Simulation summary

BeZnCd2S2Se2 (#6)
functional: MS0
volume per atom: 22.4 Å^3/atom

Ba2YTaO6 (C2/m)
functional: DFT-HSE06
volume per atom: 15.0 Å^3/atom